| compound | symmetry | system | functional | remark | result |
|---|---|---|---|---|---|
| Y2MnPt3Al4 | C222 | Tl substituting for Al (site 2 of 3), 1 in 12 | r2SCAN | - | density of states within about 0.4 eV of the Fermi level 0.568 states/eV per atom; spin polarisation near the Fermi level -3.47 %; net spin moment of the cell 10.09 μB; largest spin moment on one atom 3.762 μB |
| monoclinic NiCu5Al4 | Cm, No. 8 | neutral missing aluminum atom (next to 2 Al, 8 Cu and 1 Ni), supercell of 30 atoms | HSE06 | - | density of states within about 0.4 eV of the Fermi level 0.265 states/eV per atom |
| trigonal Ti2TaB6 | P-31m, No. 162 | - | optB88-vdW | - | density of states within about 0.4 eV of the Fermi level 0.228 states/eV per atom |
| Pt5NiAs | Pmmm | Ga substituting for As, 1 in 4 | HSE06 | - | density of states within about 0.4 eV of the Fermi level 0.396 states/eV per atom; net spin moment of the cell 0.000 μB; largest spin moment on one atom 1.600 μB |
| ZrTi2TaGe2 | P4mm | Hf substituting for Ti, 1 in 8 | rev-vdW-DF2 | - | density of states within about 0.4 eV of the Fermi level 0.698 states/eV per atom |
| cubic SrFeO3 | - | - | r2SCAN | doubtful | density of states within about 0.4 eV of the Fermi level 0.154 states/eV per atom; spin polarisation near the Fermi level 1.89 % |
| tetragonal ScCo2NiC | P4/mmm, No. 123 | - | r2SCAN+rVV10 | - | density of states within about 0.4 eV of the Fermi level 0.627 states/eV per atom |
| Ta2RuRhGaAl | Amm2 | - | optB88-vdW | - | density of states within about 0.4 eV of the Fermi level 0.459 states/eV per atom |
| infinite-layer SrCuO2 | P4/mmm, No. 123 | iron-on-copper substitution, 1 in every 8 substituted | r2SCAN | doubtful: the cells may be in different spin or electronic states, so their differences needn't come from the stated change | density of states within about 0.4 eV of the Fermi level 0.085 states/eV per atom |
| A15 Nb3Ir | - | magnesium-on-iridium substitution, 1 in every 8 substituted | r2SCAN | - | density of states within about 0.4 eV of the Fermi level 0.736 states/eV per atom |
| Pd5AuAs | P4/mmm | Zn substituting for Pd (11-fold site), 1 in 20 | HSE06 | - | density of states within about 0.4 eV of the Fermi level 0.345 states/eV per atom |
| tetragonal TaWMo14 | P4/mmm, No. 123 | niobium-on-molybdenum substitution (site 3 of 5), 1 in every 28 substituted | r2SCAN | - | density of states within about 0.4 eV of the Fermi level 0.510 states/eV per atom |
| tetragonal NbPt12Zn3 | P4/mmm, No. 123 | gallium-on-platinum substitution (site 2 of 5), 1 in every 24 substituted | TASK | - | density of states within about 0.4 eV of the Fermi level 0.550 states/eV per atom |
| cubic Ba2CoPtO6 | Fm-3m, No. 225 | iron-on-cobalt substitution, 1 in every 4 substituted | r2SCAN | not the ground state | density of states within about 0.4 eV of the Fermi level 0.430 states/eV per atom; spin polarisation near the Fermi level -80.54 %; net spin moment of the cell 21 μB; largest spin moment on one atom 3.915 μB |
| Sc5Ge2Te2 | Cmce | Sn substituting for Ge, 1 in 8 | SOGGA | - | density of states within about 0.4 eV of the Fermi level 0.820 states/eV per atom |
| fluorite-type PtSn2 | Fm-3m | Nb substituting for Sn, 1 in 16 | r2SCAN | - | density of states within about 0.4 eV of the Fermi level 0.358 states/eV per atom |
| rocksalt ThC | - | boron-on-carbon substitution, 1 in every 16 substituted | optPBE-vdW | - | density of states within about 0.4 eV of the Fermi level 0.529 states/eV per atom |
| MgMnIn4Se8 | R3m | P substituting for Se (next to 4 In), 1 in 16 | r2SCAN | not the ground state | density of states within about 0.4 eV of the Fermi level 0.162 states/eV per atom; spin polarisation near the Fermi level 86.15 %; net spin moment of the cell 8.997 μB; largest spin moment on one atom 4.339 μB |
| cubic TiMnRuSi | F-43m, No. 216 | - | PBEsol | - | density of states within about 0.4 eV of the Fermi level 0.838 states/eV per atom; spin polarisation near the Fermi level -51.08 %; largest spin moment on one atom 0.844 μB |
| orthorhombic MoIr2Co | Cmcm, No. 63 | neutral cobalt antisite on the iridium site, supercell of 32 atoms | r2SCAN+rVV10 | - | density of states within about 0.4 eV of the Fermi level 0.589 states/eV per atom; spin polarisation near the Fermi level 15.85 %; net spin moment of the cell 12.16 μB; largest spin moment on one atom 1.538 μB |
| hexagonal HfCu2 | P6/mmm, No. 191 | gold-on-copper substitution, 1 in every 24 substituted | optB88-vdW | - | density of states within about 0.4 eV of the Fermi level 0.551 states/eV per atom |
| tetragonal PtNi2PdGe2Si2 | I4mm, No. 107 | - | PBEsol | - | density of states within about 0.4 eV of the Fermi level 0.297 states/eV per atom; energy of mixing from PtNi3Ge2Si2 and PtPd3Ge2Si2 in the Pmm2 structure 20.39 meV/atom |
| Ti4Rh3Co | P4/mmm | Zr substituting for Ti (13-fold site), 1 in 16 | r2SCAN+rVV10 | - | density of states within about 0.4 eV of the Fermi level 0.950 states/eV per atom; spin polarisation near the Fermi level 12.00 %; largest spin moment on one atom 1.456 μB |
| HfMo11Ge4 | Cc | far pair | HSE12 | - | density of states within about 0.4 eV of the Fermi level 0.362 states/eV per atom |
| orthorhombic Sc6Zn5Si | Cmmm, No. 65 | neutral missing scandium atom (8-fold site), supercell of 36 atoms | HISS | - | density of states within about 0.4 eV of the Fermi level 0.469 states/eV per atom |
| tetragonal CaLa5S8 | I-4, No. 82 | - | optPBE-vdW | - | density of states within about 0.4 eV of the Fermi level 0.639 states/eV per atom |
| tetragonal Cu2GaAl3 | P-4m2, No. 115 | neutral missing aluminum atom (site 3 of 3), supercell of 48 atoms | SOGGA | - | density of states within about 0.4 eV of the Fermi level 0.336 states/eV per atom |
| hexagonal V4AuCuC2 | P-6m2, No. 187 | - | HSE06 | - | density of states within about 0.4 eV of the Fermi level 0.496 states/eV per atom |
| cubic CaIrP | P2_13, No. 198 | cobalt-on-iridium substitution, 1 in every 8 substituted | HSE12s | - | density of states within about 0.4 eV of the Fermi level 0.190 states/eV per atom |
| TiCr2 | Fd-3m | Ga substituting for Ti, 1 in 8 | r2SCAN | - | density of states within about 0.4 eV of the Fermi level 0.704 states/eV per atom |
| hexagonal NbMoSe2Te2 | P-6m2, No. 187 | neutral missing niobium atom, supercell of 24 atoms | r2SCAN | - | density of states within about 0.4 eV of the Fermi level 0.496 states/eV per atom |
| orthorhombic Sr5Si2As | Fmmm, No. 69 | - | mBEEF | - | density of states within about 0.4 eV of the Fermi level 0.288 states/eV per atom |